Simulation summary

Ga4SSe2Te (P3m1, No. 156) was studied in PBE+D3(BJ), where its incompressibility equals 31 GPa.
GeO16Si6Sn (C2/m, No. 12) was studied in SevenNet-l3i5 (machine-learned potential), where its incompressibility equals 259 GPa.
Within MACE-MPA-0 (machine-learned potential), HfO8Si2Sn (Immm, No. 71) is found to have an incompressibility of 226 GPa.
Within MACE-MPA-0 (machine-learned potential), Hf5Zr2N7 (C2/m) is found to have an incompressibility of 268 GPa.
AgAsK2 (Cmcm, No. 63) was studied in PBEsol, where its incompressibility equals 23 GPa.
Within SevenNet-l3i5 (machine-learned potential), Fe2S3Te (Pm, No. 6) is found to have an incompressibility of 115 GPa.
Al2CTe (R3m) was studied in SevenNet-l3i5 (machine-learned potential), where its incompressibility equals 66 GPa.
Si2AsP3O14 (P1) was studied in MACE-MPA-0 (machine-learned potential), where its incompressibility equals 148 GPa.
Within PET-OMat-S+D3(BJ) (machine-learned potential), Sb4Se3Te3 (C2/m, No. 12) is found to have an incompressibility of 39 GPa.
Within PBEsol, Pb3STe2 (I4/mmm) is found to have an incompressibility of 48 GPa.
Within PET-OMat-S (machine-learned potential), HfSi4Ti2Zr (Pm, No. 6) is found to have an incompressibility of 145 GPa.
Within PET-OMat-S+D3(BJ) (machine-learned potential), Al7As2InP2Sb4 (Cm, No. 8) is found to have an incompressibility of 63 GPa.